{"compound": "cubic Hg3BeSe4", "space_group": "P-43m, #215", "method": "the study of doping limits (r²SCAN+rVV10, against HSE06's band edges)", "CBM energy minus n-type Fermi-level pinning energy [eV]": -0.31}
{"compound": "tetragonal SnO", "method": "r²SCAN+rVV10", "calculated difference between the minimum direct gap and the fundamental band gap of the freestanding monolayer [eV]": 0.21, "IP of the freestanding monolayer [eV]": 5.85, "vacuum-level shift from one side of a freestanding layer to the other [eV]": 0.00, "calculated E_g(monolayer) − E_g(bulk) [eV]": 3.42, "net magnetic moment per unit area of a freestanding monolayer [μB per nm²]": 0}